Formula  Case  Theory  Remark  Initial-state Ga 1s core-level binding energy shift relative to the Ga average in the defect-free film [eV]  Initial-state gallium 1s core-electron binding energy minus that of the same atom without the defect [eV]
a-InGaZnO$_4$ (cooling rate 3 K/ps)  Ga atom (bonded to 5 O; 3.29 Å from the defect) at an O vacancy holding one H (charge +1; as H on metal; the missing O was bonded to 1 Ga and 2 Zn; nearest metals Ga at 1.5 Å, Zn at 2.0 Å, Zn at 2.6 Å, Ga at 2.9 Å and Ga at 2.9 Å)  DFT (r2SCAN)  not checked against measurements; a learned potential made the glass; includes a lasting rearrangement of the glass; without the cell's charged background, about 0.2 eV higher per unit of positive charge; with the core hole its sign may differ  -0.02  -0.28